adsorption structure of H2 on bare, non-hydroxylated m-HfO2(-111), coverage 0.76 per nm², intact | r²SCAN+rVV10 | min. d(H–Hf), adsorbate H to surface Hf 2.48 Å | largest H-H bond length change upon adsorption 0.011 Å